a single Nb adatom on graphene (unreacted with the surface) was studied in r2SCAN+rVV10 (remark: this method missed its lab check), where its binding energy relative to the free atom (positive = bound) equals 1.30 eV.